Computed values

At the r2SCAN+rVV10 level, a single Al adatom at an A-type step on Al(111) with Ag in every other edge site (remark: the adatom is metastable, as it's lower once it enters or rearranges the surface; the added element's arrangement is assumed) shows a total-energy difference, adatom at the base of the step minus adatom on the terrace of -0.839 eV.